compound & symmetry & functional & effective mass of electrons [m₀] & experiment \\
\hline
B1 rubidium iodide & - & rev-vdW-DF2 & 0.31 & electron mass 0.72 m_e (polaron mass, cyclotron resonance) \\
InScN2 & P-4m2, tetragonal & MS2 & 0.26 & - \\